| compound | case | functional | remark | result |
|---|---|---|---|---|
| clean Cu(111) | reaction Hf(MeCp)2Me(OMe) → Hf(MeCp)2(OMe)* + Me* (Hf(MeCp)2Me(OMe) = methoxo(methyl)bis(methylcyclopentadienyl)hafnium) at a full inhibitor layer of pyridine (bound by pyridine → C5H4N* + ½ H2; 4.7 per nm²), less one molecule per cell,, surface cell area 1.48 nm², p = 10 Pa | transition-state theory on r2SCAN+rVV10 | not checked against measurements; no saddle was found; the products lie above the transition state; with estimated vibrations | log10 of the gross forward rate per site in s⁻¹ at 250 °C, not corrected for the reverse reaction -5.1 |
| Si₄₆N₃₂C₂₆H₂₈ model of a-SiCN:H at 21 at% H | one NO molecule | rev-vdW-DF2 on r2SCAN+rVV10 geometries | not checked against measurements; the glass is a bond-switching model; the search can miss sites where the gas takes an electron or reacts; for the intact gas, which may also react with the glass; may be too low, as a cell with no path isn't counted; in some cells the gas reacts beyond the saddle | gas permeation barrier, taken as the maximum insertion energy along the easiest path through the glass with respect to the free gas (median of 3 supercells) 0.93 eV; median percolation barrier for diffusion through 3 glass cells, each measured from its deepest site 1.30 eV |
| anatase TiO2 with 1 Be for Ti and 1 interstitial Be in 8 formula units | lowest arrangement found, stress-free, space group P1, the ideal anatase cell's axes a ≤ b | DFT-PBEsol | the same calculation in PBEsol on the r2SCAN+rVV10 structure missed its lab check | aa component of the electronic dielectric tensor 6.15; ε∞ (E ∥ b) 6.37; optical permittivity ε∞ along c 5.53 |
| vapor-phase Ni(PF₃)₂ splitting into neutral Ni(PF₃) and PF₃ fragments | - | ωB97M-V//ωB97X-D3(BJ) | not checked against measurements | bond dissociation energy at 0 K 1.53 eV |